| crystal | case | functional | remark | Bader charge of Ru (ground state) [e] | Bader charge of Ru (with the core hole, counting its charge) [e] |
|---|---|---|---|---|---|
| O-precovered Ru(0001) (0.25 ML, hcp sites, 2×2) | surface Ru atom (bonded to 9 Ru, and to Br and Hf of the adsorbate; 1.2 Å below the adsorbate-free surface's top heavy atom; one of 2 alike) beside intact adsorbed HfBr4, coverage 0.99 per nm² | r2SCAN on r2SCAN+rVV10 geometries | partly dissociated, with a bond stretched by over 18%; a bond of the surface opens | -0.03 | -0.30 |